DFT results

Task: estimate the HSE06 result for a near-interface C dangling bond (top-layer C_Si, three C–C back bonds) in model 4 of polar-face 4H-SiC/SiO₂ (0.9 Å into the 4H-SiC from interface 1, the Si face, (0001), of 4H-SiC against SiO2, total charge 0, reaction: C• + HF → C-F + H) (remark: one path at one site in one model; not checked against measurements).
Answer: forward reaction barrier 2.69 eV, reverse barrier 0.97 eV and ΔE = E_final − E_initial 1.72 eV